Simulation summary

GGA-PBE run on CuPt-ordered AsIn₂Sb (remark: doubtful) finished: near-Fermi-level density of states (DOS, window half-width ≈ 0.2 eV) = 0.029 states/eV per atom